First-principles data

Crystal & Space group & Method & Result \\
\hline
Na2CuAl4Si2 & I4/mmm & DFT-r2SCAN & density 2.69 g/cm³; energy above competing phases -6 meV/atom; cohesive energy 3.48 eV/atom; states at Fermi level 0.19 per eV per atom \\
PtTi$_4$O$_{10}$ & I4$_1$/a & r²SCAN+U & density 5.20 g/cm³; energy above competing phases 76 meV/atom \\
Pt3Ga2GeSi3 & Imm2 & DFT-r2SCAN & density 9.74 g/cm³; energy above competing phases 48 meV/atom; cohesive energy 5.00 eV/atom; states at Fermi level 0.22 per eV per atom \\
cobalt diboride & P2$_1$/m & DFT-r2SCAN & density 5.81 g/cm³; energy above competing phases 140 meV/atom; cohesive energy 5.75 eV/atom; states at Fermi level 0.19 per eV per atom \\
Tl$_2$NbV$_5$O$_{16}$ & P2$_1$/m & DFT-r2SCAN & density 4.90 g/cm³; energy above competing phases 24 meV/atom; cohesive energy 5.69 eV/atom \\
LiCa3ErO5 & C2 & DFT-r2SCAN & density 4.76 g/cm³; energy above competing phases 40 meV/atom \\
GdIn$_{17}$Se$_9$S$_9$ & P3m1 & r²SCAN+rVV10 & density 4.52 g/cm³; energy above competing phases 198 meV/atom; cohesive energy 3.40 eV/atom \\
Zr$_4$Co$_7$Ga & Amm2 & DFT-r2SCAN & density 8.18 g/cm³; energy above competing phases 60 meV/atom; cohesive energy 5.15 eV/atom; states at Fermi level 0.82 per eV per atom \\